{"compound": "Ti2CuHg", "space_group": "P4/mmm, no. 123", "method": "RPA@PBEsol", "remark": "doubtful: it includes the strain energy of another functional's geometry", "mixing energy relative to TiHg and TiCu in the P4/mmm structure [meV per atom]": 22.37}